r2SCAN gives orthorhombic Sr2CuZn3 (space group Fmmm) a width of the hyperbolic frequency range of 0.00 eV and a mean imaginary part of the interband dielectric function from 800 to 2500 nm of 21.